DFT results

When a neutral O vacancy (next to 2 Ga, 1 In and 1 Mg) in Mg2InGa3O8 in R-3m (28-atom cell, from the pure elements) is calculated with GGA-PBEsol, the E_form is 4.82 eV.
When a neutral S vacancy (site 2 of 3) in MoSTe in Cm (27-atom cell, from the pure elements) is calculated with LDA (remark: doubtful: it includes the strain energy of another functional's geometry), the E_form is 3.46 eV.
We ran GGA-PBEsol on a neutral V_{N} center (site 3 of 3) in rhombohedral B5N3As2 in R3m (pure-element reservoirs, 40-atom supercell) and found that its E_form is 1.09 eV.
We ran r²SCAN on a neutral Li_{Mg} center in orthorhombic LiMgN in Pnma (pure-element reservoirs, 24-atom supercell) (remark: doubtful: it includes the strain energy of another functional's geometry) and found that its E_form is 2.00 eV.